Computed values

a-In-Zn-O (cation ratio In:Zn = 2:1), O atom (bonded to 3 In and 1 Zn; to 2 In and 1 Zn without the defect; 3.60 Å from the defect) at interstitial H (charge -1; as a hydroxyl; nearest metals Zn at 2.3 Å, In at 2.5 Å, In at 2.7 Å, In at 2.8 Å and In at 2.9 Å) by LAK on r²SCAN geometries (remark: such values missed their lab check; a learned potential made the glass; it may ionize in a larger cell; metals trap two of the electrons, and in HSE06 such forms are almost never as stable as charge +1) => ¹⁷O quadrupole coupling C_Q (eQV_zz/h) -2.90 MHz
a-In-Ga-O (cation ratio In:Ga = 1:5), O atom (bonded to 3 Ga; 3.28 Å from the defect) at interstitial H (charge +1; as a hydroxyl; nearest metals Ga at 2.5 Å, Ga at 2.6 Å, In at 2.7 Å, Ga at 3.2 Å and Ga at 3.4 Å) by HSE06 on r²SCAN geometries (remark: such values missed their lab check; a learned potential made the glass; includes a lasting rearrangement of the glass) => ¹⁷O quadrupole coupling C_Q (eQV_zz/h) 6.28 MHz
a-In-Ga-O (cation ratio In:Ga = 1:1), O atom (bonded to 3 In; 3.14 Å from the defect) at an O vacancy (charge +2; the missing O was bonded to 3 In and 1 Ga; nearest metals In at 2.4 Å, In at 2.5 Å, Ga at 2.7 Å, In at 2.7 Å and Ga at 3.2 Å) by HSE06 on r²SCAN geometries (remark: such values missed their lab check; a learned potential made the glass; the structure isn't a minimum in HSE06) => ¹⁷O quadrupole coupling C_Q (eQV_zz/h) 5.49 MHz
amorphous In-Zn oxide (In:Zn = 5:1), O atom (bonded to 3 In; 2.88 Å from the defect) at an O vacancy holding two H (charge 0; as two H on metals; the missing O was bonded to 3 In; nearest metals In at 1.8 Å, In at 2.3 Å, In at 2.4 Å, In at 3.1 Å and In at 3.3 Å) by HSE06 on r²SCAN geometries (remark: such values missed their lab check; a learned potential made the glass) => ¹⁷O quadrupole coupling C_Q (eQV_zz/h) 5.81 MHz
a-Ga-Zn-O (cation ratio Ga:Zn = 1:5), O atom (bonded to 4 Zn at 1.98 to 2.05 Å), sample 6, generated by quenching, no defect introduced by HSE06 on r²SCAN geometries (remark: such values missed their lab check; a learned potential made the glass) => ¹⁷O quadrupole coupling C_Q (eQV_zz/h) 1.87 MHz
amorphous In-Ga-Zn oxide (In:Ga:Zn = 1:1:4), O atom (bonded to 1 In and 3 Zn; 3.69 Å from the defect) at interstitial H (charge -1; as a hydroxyl; nearest metals Zn at 2.3 Å, Zn at 2.7 Å, Zn at 2.7 Å, Ga at 2.8 Å and In at 2.8 Å) by HSE06 on r²SCAN geometries (remark: such values missed their lab check; a learned potential made the glass; metals trap two of the electrons, and in HSE06 such forms are almost never as stable as charge +1; includes a lasting rearrangement of the glass) => ¹⁷O quadrupole coupling C_Q (eQV_zz/h) -2.27 MHz
amorphous In-Ga-Zn oxide (In:Ga:Zn = 3:1:1), O atom (bonded to 4 In at 2.05 to 2.22 Å), defect-free, quenched sample 7 by r²SCAN (remark: such values missed their lab check; a learned potential made the glass) => ¹⁷O quadrupole coupling C_Q (eQV_zz/h) -2.44 MHz, EFG asymmetry parameter η 0.40
amorphous InGaZnO4 cooled from the melt at 3 K/ps, O atom (bonded to 2 In, 1 Ga and 1 Zn; 3.94 Å from the defect) at an O vacancy with one H 4.4 Å away (charge +1; as H on metal; the missing O was bonded to 2 Ga and 1 Zn; the metals nearest to the vacant site are Ga at 1.8 Å, Ga at 2.0 Å, Zn at 2.7 Å, Zn at 2.9 Å and Zn at 3.2 Å) by r²SCAN (remark: such values missed their lab check; a learned potential made the glass; the sign means little, as η is near 1) => ¹⁷O quadrupole coupling C_Q (eQV_zz/h) 2.42 MHz, EFG asymmetry parameter η 0.97
a-In-Zn-O (cation ratio In:Zn = 1:3), O atom (bonded to 1 In and 3 Zn; 3.95 Å from the defect) at interstitial H (charge +1; as a hydroxyl; nearest metals Zn at 2.3 Å, Zn at 2.4 Å, In at 2.6 Å, In at 2.8 Å and In at 2.9 Å) by LAK on r²SCAN geometries (remark: such values missed their lab check; a learned potential made the glass) => ¹⁷O quadrupole coupling C_Q (eQV_zz/h) 1.86 MHz
amorphous-phase Ga2O3, O atom (bonded to 3 Ga at 1.90 to 1.92 Å), sample 7, generated by quenching, no defect introduced by r²SCAN (remark: such values missed their lab check; a learned potential made the glass) => ¹⁷O quadrupole coupling C_Q (eQV_zz/h) 5.57 MHz, EFG asymmetry parameter η 0.22
amorphous In-Ga-Zn oxide (In:Ga:Zn = 2:1:3), O atom (bonded to 1 In and 3 Zn; 3.83 Å from the defect) at interstitial H (charge -1; as a hydroxyl; nearest metals Zn at 2.1 Å, Zn at 2.3 Å, Zn at 2.4 Å, In at 2.5 Å and In at 2.7 Å) by HSE06 on r²SCAN geometries (remark: such values missed their lab check; a learned potential made the glass; the structure isn't a minimum in HSE06; metals trap two of the electrons, and in HSE06 such forms are almost never as stable as charge +1; includes a lasting rearrangement of the glass; the sign means little, as η is near 1) => ¹⁷O quadrupole coupling C_Q (eQV_zz/h) -1.66 MHz
a-In–Ga–Zn–O with cation ratio In:Ga:Zn = 2:3:1, O atom (bonded to 3 Ga at 1.86 to 1.99 Å), sample 4, generated by quenching, no defect introduced by HSE06 on r²SCAN geometries (remark: such values missed their lab check; a learned potential made the glass) => ¹⁷O quadrupole coupling C_Q (eQV_zz/h) 3.91 MHz